First-principles data

DD-RSH-CAM gives a nitrogen interstitial defect (N<sub>i</sub>) in BiSbTe<sub>3</sub> in #10 (alloy with ordered site occupancies) (remark: this charge state isn't settled) a minimum N–Te interatomic distance in charge state -1 of 2.05 Å.